DFT results

[r2SCAN meta-GGA] hexagonal W4B4C3 (P63/mmc, No. 194): cell volume per atom = 9.4 A^3/atom